First-principles data

According to GGA-PBEsol, (H3O)LiSO4 (R3) has a minimum principal piezoelectric strain coefficient for a field along the polar axis of 0.1 pC/N, a maximum thickness-shear electromechanical coupling coefficient k² of 2.9 %, a maximum e31,f of 0.16 C m⁻² and a max. harvester FoM e31,f²/ε of 0.6 GPa.

At the r2SCAN+rVV10 level, hexagonal LiY3SiSe7 (P63) shows a minimum principal piezoelectric strain coefficient for a field along the polar axis of -34.8 pC/N, a maximum thickness-shear electromechanical coupling coefficient k² of 32.3 %, a maximum e31,f of 2.10 C m⁻² and a max. harvester FoM e31,f²/ε of 18.2 GPa.

At the r²SCAN level, rhombohedral LiGeBr3 (R3c) shows a minimum principal piezoelectric strain coefficient for a field along the polar axis of 10.5 pC/N, a maximum thickness-shear electromechanical coupling coefficient k² of 20.1 %, a maximum e31,f of 0.28 C m⁻² and a max. harvester FoM e31,f²/ε of 1.0 GPa.

According to r²SCAN, orthorhombic zinc hydroxide fluoride (Zn(OH)F) (Pmn21) has a minimum principal piezoelectric strain coefficient for a field along the polar axis of -6.9 pC/N, a maximum thickness-shear electromechanical coupling coefficient k² of 8.5 %, a maximum e31,f of 0.84 C m⁻² and a max. harvester FoM e31,f²/ε of 7.8 GPa.